First-principles data

formula; case; method; remark; result
β-Si₃N₄(101̄0) with 4.5 × 10¹⁴ NH₂/cm² and 4.5 × 10¹⁴ NH/cm²; etch step (*N)3Si(OH) + H2O(g) + H2O(g) → (*N)2Si(OH)2 + *NH + H2O(g) (H2O breaking the Si-N back bond, with a second H2O as the proton's relay), 1.32 nm² cell; r²SCAN+rVV10; -; "length of the new silicon–oxygen bond in the reaction product 1.67 Å; length of the new nitrogen–hydrogen bond in the reaction product 1.02 Å"
hydroxylated rutile SnO₂(110) with terminal OH at 4.7 nm⁻² and bridging OH at 4.7 nm⁻²; "reaction O-H* + Si2Cl6 → O-Si(SiCl3)Cl2* + HCl (first ligand exchange; SiCl3 = trichlorosilyl), 1.29 nm² cell"; r²SCAN+rVV10; sensitive to the slab's thickness; r(Si-O), bond formed, in the product geometry 1.58 Å
a-Si₂N₂O slab carrying 1.7 NH₂, 3.4 OH and 3.4 NH per nm² of surface; etch step (*N)(*O)2Si(OH) + H2O(g) → (*N)(*O)Si(OH)2 + *OH (H2O breaking the Si-O back bond), at the Si that starts bonded to O at 1.62, O at 1.63, O at 1.63 and N at 1.71 Å, whose 1.63 Å bond breaks, 1.18 nm² cell; r²SCAN+rVV10; "its edge-sharing tetrahedra may be unusually reactive; one patch of a glass that a learned potential made; one site of one small amorphous model; the surface is metastable, as it has a lower form"; "length of the new silicon–oxygen bond in the reaction product 1.66 Å; length of the new oxygen–hydrogen bond in the reaction product 0.97 Å"